Calculated properties

cubic MnTe2 (manganese telluride) (Pa-3, no. 205), (001) surface plane, 6.3 Å slab
functional: DFT-HSE06
largest spin moment on one atom: 3.996 μB

(100) tetragonal ordered PbSe0.4Te0.6 surface (I4/mmm, no. 139), 6.7 Å slab
functional: PET-OMat-S (machine-learned potential)
surface energy: 0.42 J/m2

tetragonal V4Rh4Co intermetallic (I4/mmm, no. 139), Cu substitutional on Rh, 1/12 substitution
functional: DFT-PBEsol
density of states within about 0.4 eV of the Fermi level: 1.105 states/eV per atom

Sc4IrCoNi2 (R-3m), Ti substituting for Sc (8-fold site), 1 in 16
functional: r²SCAN+SOC
density of states within about 0.4 eV of the Fermi level: 0.631 states/eV per atom

monoclinic TiNb4 intermetallic (C2/m, no. 12), (001) surface plane, 8.3 Å slab
functional: r²SCAN+D3(BJ)-ATM
work function: 3.56 eV

trigonal Mg2SeI2 (P-3m1, no. 164), nanosheet, 1L
functional: SCAN+rVV10
electron affinity: 3.26 eV

palmierite-type Ba3V2O8, P substitutional on O (5-fold site), with 12.5% phosphorus
functional: DFT-HSE06
lattice constant a: 6.525 Å
lattice constant c: 20.82 Å
mean distance from the doped site to its nearest neighbour: 2.265 Å
change in volume per atom: 16.49 %

CsCl-type CaHg (Pm-3m), (110) surface, 15.8 Å film
functional: DFT-r2SCAN
work function: 3.20 eV

Ga3SeS2, nanosheet
functional: DFT-HSE06
remark: doubtful
ionization potential: 6.50 eV

orthorhombic TlGeI3 (Pnma, no. 62), Mg substitutional on Tl, 1/8 substitution
functional: DFT (LDA)
substitution energy: 0.69 eV

monoclinic ordered Sn0.8Ge0.2S0.2Se1.8 (Cm, no. 8), nanosheet, thickness of 2 layers
functional: DFT (LDA)
remark: doubtful
electron affinity: 5.70 eV

monoclinic Ga3Al4BN8 (Cm, no. 8), neutral Al-site vacancy (site 3 of 3), 32-atom host supercell
functional: r²SCAN+D3(BJ)
remark: doubtful: the cell, or its vacuum, may be too small for this result
net spin moment of the cell: 1 μB
largest spin moment on one atom: 0.400 μB

trigonal CsPbTlCl6 (cesium lead thallium chloride) (P312, no. 149), (11-20) surface plane, 10.8 Å slab
functional: DFT-PBEsol
surface energy: 0.11 J/m2

hexagonal KCuTe (potassium copper telluride) (P63/mmc, no. 194), (11-20) surface plane, 6.6 Å slab
functional: DFT-r2SCAN
ionization potential: 4.35 eV

Ru2PtGa3 (P4/mmm)
functional: PBEsol+DMFT
largest lasting moment of a d shell in the paramagnet: 0.047 μB
largest instantaneous moment of a d shell: 1.434 μB

IrPd3As8 (R-3), (0001) surface, 3.5 Å film
functional: DFT-PBEsol
remark: doubtful: the cells may differ in a second way, such as a distortion that only some of them made, so their differences needn't come from the stated change
work function: 4.82 eV

hexagonal Y3MnAl3Ge2 (yttrium manganese aluminum germanide) (P-62m, no. 189), (10-10) surface plane, 17.9 Å slab
functional: optB88-vdW
remark: not the ground state
density of states within about 0.2 eV of the Fermi level: 0.610 states/eV per atom
spin polarisation near the Fermi level: -50.77 %
largest spin moment on one atom: 2.455 μB

CoPt3Ni3 (Imm2), (010) surface, 7.2 Å film
functional: DFT-PBEsol
mean distance to the nearest neighbour: 2.480 Å
distance between the film's outermost nuclei: 5.783 Å
shortest distance between two atoms: 2.341 Å

trigonal Ta2MoSi2C5 (P3m1, no. 156), B substitutional on Si (site 1 of 2), 1/8 substitution
functional: DFT-HSE06
remark: doubtful: it includes the strain energy of another functional's geometry
substitution energy: 2.01 eV

monoclinic Mo2Mn2VCo intermetallic (C2/m, no. 12)
functional: r²SCAN+rVV10
volume: 12.4 Å³/atom

(010) monoclinic Cu2HgSiS3Se surface (Cm, no. 8), 3.9 Å slab
functional: DFT-HSE06
ionization potential: 6.37 eV

cubic TiSe2 (titanium selenide) (Fd-3m, no. 227), (001) surface plane, 5.0 Å slab
functional: DFT-r2SCAN
ionization potential: 5.80 eV

orthorhombic ordered GeSe0.5Te0.5 (Pmc21, no. 26), nanosheet, thickness of 3 layers
functional: r²SCAN+rVV10
mean distance to the nearest neighbour: 2.626 Å
height between the outermost atoms: 14.82 Å

trigonal ordered HfSe1.5Te0.5 (P3m1, no. 156)
functional: r²SCAN+D3(BJ)
lattice constant a: 3.800 Å
lattice constant c: 25.49 Å